Calculated properties

HSE06 gives InYSn2 [P4/mmm] (remark: doubtful) a mean carrier speed at the Fermi energy of 7.203 10⁵ m/s. PBEsol gives Al1 Zr1 [#129] (lattice parameters set to MgZr values) (remark: doubtful: this method may have relaxed the cell to another structure than the given one) a mean carrier speed at the Fermi energy of 2.571 10⁵ m/s and a ρλ figure of merit for basal-plane transport of 9.622 10⁻¹⁶ Ω m².